Task: estimate the DFT-r2SCAN result for LaZn2NbN4 [P3121].
Answer: bulk modulus 140 GPa

Q: What does DFT-r2SCAN give for FeNi$_2$O$_4$ [Fd$\bar{3}$m]?
A: The bulk modulus is 206 GPa.

Task: estimate the DFT-r2SCAN result for Au$_2$CuNbTe$_4$ [P$\bar{4}$2m].
Answer: bulk modulus 32 GPa

Q: What does DFT-r2SCAN give for Zn4NiS5 [C2]?
A: The bulk modulus is 77 GPa.

Task: estimate the DFT-r2SCAN result for Cs2SmReN4 [Pmn21].
Answer: bulk modulus 54 GPa

Task: estimate the DFT-PBEsol result for BeNi$_2$Si$_2$ [P$\bar{3}$m1].
Answer: bulk modulus 184 GPa

Q: What does DFT-r2SCAN give for PbPdTi [P$\bar{4}$]?
A: The bulk modulus is 117 GPa.

Task: estimate the r2SCAN+rVV10 result for Fe$_2$SSe$_3$ [Pc].
Answer: bulk modulus 136 GPa